Calculated properties

Within DFT-r2SCAN, Na4UO5 (I4/m) (ε_[001] = +1.5%, uniaxial) is found to have an avg. transverse strain εT of -0.523 %. Within DFT-r2SCAN, MgGa (C2/m) (ε_[001] = +1.6%, uniaxial) (remark: doubtful: the cells may differ in a second way, such as a distortion that only some of them made, so their differences needn't come from the stated change) is found to have an avg. transverse strain εT of -0.732 %. ZrAs2O6F2 (P-3m1) (ε_[0001] = -1.2%, uniaxial) was studied in HSE06+D3, where its avg. transverse strain εT equals 0.086 %. YSc2S3 (P-3m1) (ε_[11-20] = -1%, uniaxial) was studied in DFT-r2SCAN, where its avg. transverse strain εT equals 0.332 %. In5Ga3Se8 (P3m1) (ε_[11-20] = +1%, uniaxial) was studied in r2SCAN+D3(BJ), where its avg. transverse strain εT equals -0.264 %. Within r2SCAN+D3(BJ), 1T-titanium(IV) telluride (ε_[11-20] = -1%, uniaxial) is found to have an avg. transverse strain εT of 0.269 %. Within DFT-r2SCAN, CSi7 (P-4m2) (ε_[110] = +1.5%, uniaxial) is found to have an avg. transverse strain εT of -0.374 %. L10 NiFe (P4/mmm) (+2.25% uniaxial strain along [110]) was studied in DFT-PBEsol, where its avg. transverse strain εT equals -0.799 %. Within DFT-PBEsol, MnCoFe2 (P4/mmm) (ε_[001] = +1.5%, uniaxial) is found to have an avg. transverse strain εT of -0.640 %. Cd4SSe2Te (P-4m2) (ε_[001] = +1%, uniaxial) was studied in DFT-HSE06, where its avg. transverse strain εT equals -0.404 %. Within DFT-HSE06, Sr2RuFeO6 (C2/m) (ε_[100] = +1%, uniaxial) is found to have an avg. transverse strain εT of -0.259 %. YbNi2Ge2 (I4/mmm) (+3% uniaxial strain along [001]) was studied in DFT-r2SCAN, where its avg. transverse strain εT equals -1.026 %. Sc3Ti5N8 (R-3m) (ε_[1-100] = -2%, uniaxial) was studied in DFT-r2SCAN, where its avg. transverse strain εT equals 0.437 %. V2IrNi2Si4 (P3m1) (ε_[0001] = -2%, uniaxial) was studied in DFT-PBEsol, where its avg. transverse strain εT equals 0.722 %. Within DFT-r2SCAN, TaPt2Ni (I4/mmm) (+1% uniaxial strain along [001]) is found to have an avg. transverse strain εT of -0.350 %. Within DFT-r2SCAN, Cr2B (dichromium boride) (I4/mcm) (ε_[001] = -1%, uniaxial) is found to have an avg. transverse strain εT of 0.289 %.